Simulation summary

Ca3Ti2O7 (I4/mmm) | r2SCAN | crystallographic density D_x 3.79 g/cm^3 | signed distance to the hull of all other phases (positive above) 47 meV atom⁻¹ | E_coh per atom 6.32 eV atom⁻¹; vs expt.: Ca3Ti2O7 (Cmc21): density 3.75 g/cm³ (annealed at 1200 C)
Sc2TeS2 (Immm) | r2SCAN+rVV10 | phononic thermal conductivity κ_ph parallel to the crystallographic a axis at 300 K from the BTE at the r2SCAN level 7.38 W/(m K) | BTE-calculated b-direction phonon thermal conductivity κ_ph at 300 K in r2SCAN 8.01 W/(m K) | c-axis phonon thermal conductivity κ_ph at T = 300 K (Boltzmann transport equation, r²SCAN meta-GGA) 4.66 W/(m K) | phonon mean free path at 50% cumulative lattice thermal conductivity at 300 K (BTE, r2SCAN) 24.1 nm | Tr(κ_L)/3 of the isotopically pure material at 300 K (BTE, r2SCAN functional) 6.76 W/(m K) | 4ph scattering rate Γ_4ph normalised by the total rate for heat-carrying modes at 300 K (BTE with r2SCAN force constants) 19.2 %
SrZn2Sb2 (P-3m1) | r2SCAN+rVV10 | bulk modulus B_0 50 GPa
Ge2Te (Cmcm) | HSE06, intrinsic part, bands filled at 300 K | σ_SH (HSE06) 50 ħ/e S/cm | collinear spin Hall conductivity from HSE06 with spins parallel to the spin current 51 ħ/e S/cm